compound & space group & case & theory & true stress at 15% elongation [GPa] & true stress at 17.5% elongation [GPa] & true stress at 20% elongation [GPa] & true stress at 22.5% elongation [GPa] & true stress at 23.8% elongation [GPa] & true stress at 25% elongation [GPa] \\
\hline
CoAl & Pm-3m & in tension along [211], other stresses relaxed & RPBE & 20.1 & 20.4 & 20.7 & 20.8 & 20.6 & 20.0 \\